Q: What does WC+SOC give for hexagonal WC?
A: The calculated band gap is 0.0 eV.
As measured, it has a band gap of 0 eV (a metal, no gap).

Task: estimate the LDA (VWN) result for Sb2S3 (R-3m) (-1% biaxial strain in the (0001) plane).
Answer: calculated band gap 0.2 eV
When unstrained Sb2S3 (orthorhombic, Pnma) is measured, the band gap is 1.7 eV (300 K).

Task: estimate the DFT-LDA result for a 2D sheet of cadmium chloride CdCl<sub>2</sub> (in-plane ε<sub>xx</sub> = ε<sub>yy</sub> = +1.6%).
Answer: calculated band gap 3.9 eV

Q: What does DFT (PBE) give for the Al-Ag compound AlAg (#65) (same cell size and shape as IrAg)?
A: The calculated band gap is 0.0 eV.

Task: estimate the DFT-LDA result for LuIn3 (Pm-3m) (-3.6% biaxial strain in the (001) plane).
Answer: calculated band gap 0.0 eV
In experiments on unstrained LuIn3 (AuCu3 type, Pm-3m), the band gap is 0 eV (a metal, no gap).

Q: What does DFT (PBE) give for the Fe-Pt-Mn compound Fe<sub>7</sub>Pt<sub>8</sub>Mn (#65)?
A: The calculated band gap is 0.0 eV.

Q: What does SCAN give for FeMoPBi (#156) ([0001]–[1-100] shear strain: +2.25%)?
A: The calculated band gap is 0.0 eV.

Task: estimate the DFT (PBE) result for chalcopyrite CdSiAs<sub>2</sub> (#122).
Answer: calculated band gap 0.4 eV
Experimentally, it has a band gap of 1.55 eV (chalcopyrite, at Γ).

Task: estimate the DFT-LDA result for the cobalt niobium sulfide CoNbS<sub>4</sub> (#187).
Answer: calculated band gap 0.0 eV

Q: What does SCAN give for LuSi<sub>2</sub>NbO<sub>8</sub> (#119) (-3% (001) biaxial strain)?
A: The calculated band gap is 3.2 eV.

Q: What does DFT (PBE) give for the gold sodium telluride AuNaTe<sub>4</sub> (#13) (8 GPa)?
A: The calculated band gap is 0.0 eV.

Q: What does DFT-LDA give for WIrCoNi (Pmmm)?
A: The calculated band gap is 0.0 eV.